{"compound": "BeSnAsP", "space_group": "Cc", "system": "(100) surface", "method": "r2SCAN", "remark": "may be polar", "E_surf [J/m^2]": 0.93}